{"formula": "SnPb3Se3S", "sg": "Cm, monoclinic", "xc": "DFT (PBEsol)", "bulk modulus B [GPa]": 55}
{"formula": "KYRuH6", "sg": "F-43m", "xc": "DFT (PBEsol)", "shear modulus (VRH average) [GPa]": 31.78, "VRH-averaged elastic modulus E [GPa]": 81.57, "second-order elastic constant C11 [GPa]": 119.6, "second-order elastic constant C12 [GPa]": 34.27, "second-order elastic constant C44 [GPa]": 26.06}
{"formula": "Mg4SbPN6", "sg": "Cm", "xc": "r2SCAN meta-GGA", "electron effective mass m* [mₑ]": 0.33}
{"formula": "3R-MoSe2", "sg": "R3m, rhombohedral", "xc": "PBEsol+DMFT", "largest lasting magnetic moment of any d shell in the paramagnetic regime [μB]": 0.000, "largest instantaneous d-electron local moment [μB]": 1.757}
{"formula": "Al2HgSeTe3", "sg": "P1, triclinic", "xc": "DFT (PBEsol)", "average volume per atom [Å3/atom]": 30.1}
{"formula": "Al2S2Se", "sg": "Cc, monoclinic", "case": "on the lattice of Ga2S2Se", "xc": "DFT (PBEsol)", "ε(0)": 9.1}
{"formula": "ZnIn2SiP4", "sg": "I-42m", "xc": "r2SCAN+SOC", "average volume per atom [Å3/atom]": 22.2}
{"formula": "RbCsH4N2", "sg": "Pm, monoclinic", "xc": "r2SCAN meta-GGA", "lowest zone-center optical phonon frequency (negative if imaginary) [cm^-1]": 37.35, "mean high-frequency relative permittivity": 2.669, "directionally averaged long-wavelength refractive index": 1.634}